DFT results

r²SCAN+rVV10 run on CsDySb2Se5 (space group Pnma), (001) slab finished: surface energy = 0.30 J/m²
r²SCAN run on K3Pb5ThF17 (space group P1), (011) slab finished: surface energy = 0.27 J/m²
r²SCAN run on Ca3LaTi4N8 (space group Cmm2), (021) slab finished: surface energy = 1.32 J/m²
r²SCAN+rVV10 run on K4Pd2PoSe2S (space group Pmm2), (010) surface finished: surface energy = 0.70 J/m²
r²SCAN+rVV10 run on ZrSn2Se4 (space group Pbam), (010) slab finished: surface energy = 0.20 J/m²
r²SCAN+U run on MnSnO3 (space group Pnma), (110) surface finished: surface energy = 1.28 J/m²
r²SCAN+rVV10 run on BaSrPH (space group P21/c), (110) slab finished: surface energy = 0.64 J/m²
r²SCAN+rVV10 run on InSn2Br5 (space group I4/mcm), (101) slab finished: surface energy = 0.23 J/m²